First-principles data

* LuHfC2 [R-3m]: r2SCAN meta-GGA intrinsic resistivity at 300 K 9 μΩ-cm
* monoclinic La₆Ge₂I₅Br₂ [C2/m, no. 12]: r2SCAN+rVV10, from the Fermi surface ⟨ħω_p⟩ 1.76 eV